We ran DD-RSH-CAM on C at the Ta position (C(Ta)) in anosovite-type Ta₃N₅ (on the 8f site with 6 N neighbours at a mean 2.09 Å) (remark: this method missed its lab check) and found that its (+3/-1) level relative to the valence band maximum is 1.07 eV and its (+3/-1) level's depth below the conduction band minimum is 1.23 eV. We ran rev-vdW-DF2 on the reaction Si2H6* + Cl* → SiH3SiH2* + HCl* on Cu(111) and found that its Si-H separation at the saddle point for the dissociating bond is 2.08 angstrom, its H-Cl bond length in the transition state (forming bond) is 1.50 angstrom, its ν‡ (magnitude of the imaginary frequency, fixed slab) is 488 1/cm, its net Bader charge of the adsorbate at the transition state is -0.17 e and its ZPE correction to the forward barrier is -0.12 eV. When a Zn atom (bonded to 5 O at 1.88 to 2.32 Å) in amorphous mixed oxide of indium, gallium and zinc in the atomic proportions 1:2:1 (defect-free, quenched sample 2) is calculated with r2SCAN with semicore states (remark: such values missed their lab check; a learned potential made the glass), the ⁶⁷Zn NMR quadrupolar coupling parameter C_Q is -23.3 MHz. We ran PBEsol ΔSCF on r2SCAN+rVV10 geometries on a Mo atom (bonded to 2 O and 2 Cl, and to N of the surface) of intact adsorbed MoO2Cl2 on bare TiN(100) (coverage 0.86 per nm²) (remark: its lab check passed, but had no case like this; its calibration, in a metal, may not carry over; less sure for a transition metal in a compound) and found that its Mo 3d5/2 core-level binding energy relative to EF (calibrated against one experimental peak) is 229.11 eV. We ran PBE0-D3(BJ) on the gas-phase reaction Al(allyl)Cl2 → AlCl2 + allyl (remark: not checked against measurements) and found that its bond dissociation enthalpy, ΔH_298 is 264.8 kJ mol⁻¹ and its entropy of reaction at 298 K and 1 bar is 166 J/(mol K). We ran rev-vdW-DF2//r2SCAN+rVV10 on a full inhibitor layer of butanal (bound by butanal → C4H8O*) on OH-terminated a-MoO₃ (4.1 OH/nm²) as a model for molybdenum native oxide (1.46 nm² cell, 4.8 molecules per nm²) (remark: r2SCAN+rVV10 missed its lab check on layers' densities and losses; one patch of a glass that a learned potential made; some protons have moved; this layer may not form) and found that its mean per-molecule reaction energy (ΔE) is -0.52 eV and its adsorption reaction energy of the weakest-bound molecule in the layer (negative = exothermic) is -0.46 eV. We ran ωB97M-V//r2SCAN+rVV10 on hydroxylated α-Al₂O₃(0001) (15.3 bridging OH per nm²) with adsorbed CF₃CH₂OH (coverage 0.73 per nm², intact) (remark: not checked against measurements) and found that its ΔE_ads (negative means binding) is -0.86 eV. We ran DFT-r2SCAN on L12 ScAl₃ [Pm-3m, #221] (r2SCAN structure) and found that its ρ₀λ product (constant mean free path approximation) is 13.2 ×10⁻¹⁶ Ω m². We ran r2SCAN molecular dynamics on a recoiling Al atom in AlN [P6₃mc, #186] (wurtzite structure, bonded to 4 N, 192-atom cell at 0 K, kicked along [-0.51 0.89 -0.38 -1], 42° from pointing at a bonded neighbour, on a line that passes 0.5 Å from the N atom 4.3 Å ahead, one trajectory after a recoil of 51.4 eV) and found that its excess potential energy over the defect-free crystal at t = 3.52 fs is 4.64 eV, its excess potential energy over the defect-free crystal at t = 4.72 fs is 7.37 eV, its excess potential energy over the defect-free crystal at t = 7.21 fs is 10.77 eV, its excess potential energy over the defect-free crystal at t = 10.57 fs is 15.32 eV, its excess potential energy over the defect-free crystal at t = 15.88 fs is 17.39 eV and its excess potential energy over the defect-free crystal at t = 23.79 fs is 25.89 eV. When an O atom (bonded to 1 In, 1 Ga and 2 Zn; 3.10 Å from the defect) at an O vacancy holding two H (charge 0; as two H on metals; the missing O was bonded to 3 In and 1 Ga; nearest metals Ga at 1.9 Å, In at 2.3 Å, In at 2.3 Å, In at 2.4 Å and In at 3.5 Å) in amorphous In-Ga-Zn oxide (In:Ga:Zn = 5:1:3) is calculated with HSE06 on r2SCAN geometries (remark: such values missed their lab check; a learned potential made the glass), the ¹⁷O C_Q is 2.61 MHz. We ran harmonic transition-state theory on optB88-vdW//rev-vdW-DF2 on H–O bond cleavage in adsorbed OH, leaving H* and O*, on NbSi₂(10-12) with Si termination (remark: the same calculation in rev-vdW-DF2 missed its lab check on barriers; the surface itself rearranges) and found that its log₁₀(k_−1/s⁻¹), reverse step, per site with θ = 1 for each reacting adsorbate, T = 300 °C is -0.7. When Al on Ru's site in B2 RuAl [Pm-3m] is calculated with DFT-PBEsol (remark: not checked against measurements), the formation energy relative to the unstrained crystal at -1.5% hydrostatic volume strain is 65 meV, the formation energy relative to the unstrained crystal at +1.5% hydrostatic volume strain is -68 meV, the formation energy relative to the unstrained crystal at -2% biaxial strain in the (001) plane is 59 meV, the formation energy relative to the unstrained crystal at +2% biaxial strain in the (001) plane is -118 meV, the change in defect formation energy at -1% strain under uniaxial stress along [100] is 12 meV and the change in defect formation energy at +1% strain under uniaxial stress along [100] is -19 meV. When gaseous InMe(hfac) (name: (hexafluoroacetylacetonato)(methyl)indium) is calculated with r2SCAN-D4//ωB97X-D3(BJ) (remark: not checked against measurements), the first vertical ionization energy is 7.84 eV, the IE_ad is 6.77 eV, the vertical electron affinity (VEA) is 1.60 eV, the electron affinity (adiabatic) is 2.19 eV and the vertical detachment energy of the anion is 2.74 eV. When gaseous TaF(NH2)⁻ (triplet, anion of: amidofluorotantalum) is calculated with ωB97X-D3(BJ) (remark: a ground state's spin is unsure), the ZPVE is 0.658 eV, the lowest vibrational frequency in the harmonic approximation is 63 1/cm and the highest harmonic frequency ω_max is 3661 1/cm. When the ligand exchange reaction [Ru(H₂O)₆]³⁺ + C₆H₅O⁻ → [Ru(C₆H₅O)(H₂O)₅]²⁺ + H₂O in water (ligand, in any protonation state: phenolate) is calculated with PBE0-D3(BJ)/SMD//B3LYP-D4 with no outer waters (remark: the same calculation in ωB97M-V/SMD missed its lab check; the method's mean absolute error on like measurements is 8.8 log units), the log10 of the stability constant at 25 °C is 22.3. When an In atom (with a share of the trapped electrons; neighbours O at 2.13, 2.20, 2.21 and 2.40 Å; nearest metal Ga at 2.66 Å; 1.93 Å from the defect) at an O vacancy (charge 0; the missing O was bonded to 1 In and 2 Ga; nearest metals Ga at 1.4 Å, In at 1.9 Å, Ga at 2.0 Å, In at 3.5 Å and In at 3.6 Å) in amorphous mixed oxide of indium, gallium and zinc in the atomic proportions 4:1:1 is calculated with DFT-r2SCAN (remark: a learned potential made the glass), the change in atomic-sphere s occupancy Δns (same atom, with the defect minus without) is 0.12. When the water-solvated [TiO(HPO₄)(H₂O)₄] complex (distorted octahedral, singlet, ligand bound by 1 phosphoryl O, protonated at phosphoryl O; ligand, in any protonation state: phosphate) is calculated with B3LYP-D4/C-PCM with no outer waters, the bond length from Ti to the ligand's phosphoryl O is 1.913 Å, the Ti–O(oxo) bond distance is 1.639 angstrom, the d_min(Ti–OH2) is 2.093 angstrom and the length of the longest titanium–water bond is 2.358 angstrom. When Co on Si's site in Si2N2O [Cmc21] (in its lowest form at each charge) is calculated with DFT-HSE06 (remark: the supercell may bias an open shell's anisotropy; not checked against measurements), the formation energy relative to the unstrained crystal at -1.5% hydrostatic volume strain, defect charge 0 is 83 meV, the formation energy relative to the unstrained crystal at +1.5% hydrostatic volume strain, defect charge 0 is -95 meV, the formation energy at -2% (001) biaxial strain relative to the unstrained crystal, q = 0 is 153 meV, the formation energy at +2% (001) biaxial strain relative to the unstrained crystal, q = 0 is -262 meV, the formation energy change ΔE_form of the defect in charge state 0 (uniaxial stress ∥ [100], -1% strain) is 47 meV and the formation energy change ΔE_form of the defect in charge state 0 (uniaxial stress ∥ [100], +1% strain) is -55 meV. We ran DFT-r2SCAN on C on Si's site next to interstitial H in 3C-SiC [F-43m] (in its lowest form at each charge) (remark: not checked against measurements) and found that its relaxation volume in charge state 0 is -3.0 Å³, its slope of the defect formation energy versus biaxial strain in the (001) plane (tensile positive) for charge state 0 is 57 meV/%, its rate of change of the formation energy with uniaxial-stress tensile strain along [110], q = 0, lowest value over orientations is -53 meV/% and its dE_f/dε for uniaxial stress ∥ [110] (ε > 0 in tension, q = 0, max. over orientations) is 114 meV/%. We ran HSE06 on r2SCAN geometries on an O atom (bonded to 1 Ga and 2 Zn; 3.19 Å from the defect) at an O vacancy (charge +2; the missing O was bonded to 1 Ga and 3 Zn; nearest metals Zn at 2.1 Å, Zn at 2.2 Å, Zn at 2.3 Å, Ga at 2.4 Å and Zn at 3.5 Å) in amorphous GaZnO_x (Ga/Zn = 1/5) (remark: such values missed their lab check; a learned potential made the glass; includes a lasting rearrangement of the glass) and found that its ¹⁷O C_Q is 5.04 MHz. When a freestanding Hf₀.₅Zr₀.₅O₂ membrane with (110) faces and 16 cation layers, derived from the monoclinic P21/c polymorph (Hf and Zr in alternate planes, bare) is calculated with r2SCAN+rVV10 (remark: not checked against measurements), the ⟨dM–O⟩ for μ_2-O at the higher-E_vac surface is 1.98 angstrom, the average partial charge (Bader) of O with cation coordination number 2 at the higher-vacuum-level termination is -1.25 e, the ⟨dM–O⟩ for μ_3-O at the higher-E_vac surface is 2.11 angstrom and the average partial charge (Bader) of O with cation coordination number 3 at the higher-vacuum-level termination is -1.31 e. When the gas-phase reaction BH2(OMe) → BH + MeOH is calculated with transition-state theory on PBE0-D3(BJ) (remark: not checked against measurements; the saddle lies below the separated products), the log10(k∞/s⁻¹) at 200 °C is -39.4, the log10(k∞/s⁻¹) at 300 °C is -29.5 and the log10(k∞/s⁻¹) at 400 °C is -22.5. We ran harmonic transition-state theory on optB88-vdW//rev-vdW-DF2 on the reaction Rh(cod)(Cp)* → Rh(cyclo[CCHCHCHCH])(cod)* + H* on Rh(111) precovered with 3.8 NH per nm² (1.57 nm² cell, cod: 1,5-cyclooctadiene) (remark: the same calculation in rev-vdW-DF2 missed its lab check on clean surfaces' barriers; any barrier to entering the layer is left out; may be too fast, as any rise to the separated fragments isn't counted) and found that its decadic logarithm of the reactive sticking coefficient at 300 °C in the absence of blocking by the layer is 0.0. We ran r2SCAN+rVV10 on a free-standing (110)-cut slab of CaF₂-type CeO₂ (Fm-3m) containing 12 cation planes (bare) (remark: not checked against measurements) and found that its layer-averaged cation Bader charge (cation layer 1 from the surface, mean of top and bottom) is 2.31 e, its layer-averaged cation Bader charge (cation layer 2 from the surface, mean of top and bottom) is 2.38 e, its layer-averaged cation Bader charge (cation layer 3 from the surface, mean of top and bottom) is 2.38 e, its layer-averaged cation Bader charge (cation layer 4 from the surface, mean of top and bottom) is 2.38 e, its layer-averaged cation Bader charge (cation layer 5 from the surface, mean of top and bottom) is 2.38 e and its layer-averaged cation Bader charge (cation layer 6 from the surface, mean of top and bottom) is 2.38 e.